First-principles data

HSE06 hybrid DFT run on Ga5Al2P5As2 in No. 8, V_P^{×} center (site 4 of 5), relative to the pure elements, supercell of 28 atoms (remark: doubtful: it includes the strain energy of another functional's geometry) finished: formation energy = 4.17 eV
HSE06 hybrid DFT run on Ba2Au3Cu in No. 69, H_i^{×} center, relative to the pure elements, supercell of 36 atoms (remark: doubtful: it includes the strain energy of another functional's geometry) finished: formation energy = 0.02 eV